crystal; space group; theory; result
Pd6Ag3Ge; P21/m; DFT-r2SCAN; "EFG Vzz (Ge) -3.84 ×10²¹ V/m²; η of the EFG at Ge 0.97; magnitude of the Ge quadrupole coupling constant 18.2 MHz; highest ν_NQR(Ge) 2.79 MHz"
Sc4Cu3Al; P4/mmm; DFT-r2SCAN; "EFG Vzz (Sc) -0.11 ×10²¹ V/m²; η of the EFG at Sc 0.22; magnitude of the Sc quadrupole coupling constant 0.591 MHz; highest ν_NQR(Sc) 0.126 MHz; EFG Vzz (Al) -0.64 ×10²¹ V/m²; η of the EFG at Al 0.00"
LiTlMgF6; P42nm; DFT-r2SCAN; "EFG Vzz (Li) -0.037 ×10²¹ V/m²; η of the EFG at Li 0.28; magnitude of the Li quadrupole coupling constant 0.035 MHz; highest ν_NQR(Li) 0.018 MHz; EFG Vzz (Tl) 11.1 ×10²¹ V/m²; η of the EFG at Tl 0.57"
K2UCl6; P-1; r²SCAN+U; "EFG Vzz (K) 0.69 ×10²¹ V/m²; η of the EFG at K 0.80; magnitude of the K quadrupole coupling constant 1.01 MHz; highest ν_NQR(K) 0.554 MHz"
Ag-Ga-Sn compound AgGaSn; #129; DFT-r2SCAN; "EFG Vzz (Ag) -3.48 ×10²¹ V/m²; η of the EFG at Ag 0.00; EFG Vzz (Ga) 2.08 ×10²¹ V/m²; η of the EFG at Ga 0.00; magnitude of the Ga quadrupole coupling constant 8.59 MHz; highest ν_NQR(Ga) 4.30 MHz"
BiIn3Te2; I4/mmm; r²SCAN+rVV10; "EFG Vzz (Bi) 13.8 ×10²¹ V/m²; η of the EFG at Bi 0.00; magnitude of the Bi quadrupole coupling constant 141 MHz; highest ν_NQR(Bi) 23.5 MHz"
Ga2TeS2; #9; DFT-r2SCAN; "EFG Vzz (Te) -52.9 ×10²¹ V/m²; η of the EFG at Te 0.42"
SrPd5Si3; Cmcm; DFT-r2SCAN; "EFG Vzz (Sr) -0.92 ×10²¹ V/m²; η of the EFG at Sr 0.73; magnitude of the Sr quadrupole coupling constant 6.75 MHz; highest ν_NQR(Sr) 1.08 MHz"
Ca3Zn2Al4; C2/m; DFT-r2SCAN; "EFG Vzz (Zn) 10.2 ×10²¹ V/m²; η of the EFG at Zn 0.12; magnitude of the Zn quadrupole coupling constant 30.1 MHz; highest ν_NQR(Zn) 8.99 MHz"
NiTbBC; #129; DFT-r2SCAN; "EFG Vzz (Ni) 3.08 ×10²¹ V/m²; η of the EFG at Ni 0.00; magnitude of the Ni quadrupole coupling constant 12.1 MHz; highest ν_NQR(Ni) 6.04 MHz; EFG Vzz (B) -1.63 ×10²¹ V/m²; η of the EFG at B 0.00"
copper ruthenium iodide (CuRuI6); #12; r²SCAN+U+rVV10; "EFG Vzz (Cu) 2.19 ×10²¹ V/m²; η of the EFG at Cu 0.71; magnitude of the Cu quadrupole coupling constant 11.7 MHz; highest ν_NQR(Cu) 6.30 MHz; EFG Vzz (Ru) 4.51 ×10²¹ V/m²; η of the EFG at Ru 0.17"
niobium vanadium oxide (NbVO4); #12; r²SCAN+U; "EFG Vzz (Nb) 2.68 ×10²¹ V/m²; η of the EFG at Nb 0.95; magnitude of the Nb quadrupole coupling constant 20.7 MHz; highest ν_NQR(Nb) 3.19 MHz; EFG Vzz (V) -7.77 ×10²¹ V/m²; η of the EFG at V 0.19"
ZnGa2Al4; P21/m; DFT-r2SCAN; "EFG Vzz (Zn) -2.20 ×10²¹ V/m²; η of the EFG at Zn 0.06; magnitude of the Zn quadrupole coupling constant 6.50 MHz; highest ν_NQR(Zn) 1.95 MHz"
cesium cerium cadmium sulfide (Cs2Ce2CdS6); #12; r²SCAN+rVV10; "EFG Vzz (Cd) -2.99 ×10²¹ V/m²; η of the EFG at Cd 0.94"
dinickel orthosilicate spinel; -; r²SCAN+U; "EFG Vzz (O) 7.58 ×10²¹ V/m²; η of the EFG at O 0.00; magnitude of the O quadrupole coupling constant 4.69 MHz; highest ν_NQR(O) 1.41 MHz"
LaYCu2GeSi; P3m1; DFT-r2SCAN; "EFG Vzz (Ge) 0.07 ×10²¹ V/m²; η of the EFG at Ge 0.00; magnitude of the Ge quadrupole coupling constant 0.339 MHz; highest ν_NQR(Ge) 0.057 MHz; EFG Vzz (Si) -0.30 ×10²¹ V/m²; η of the EFG at Si 0.00"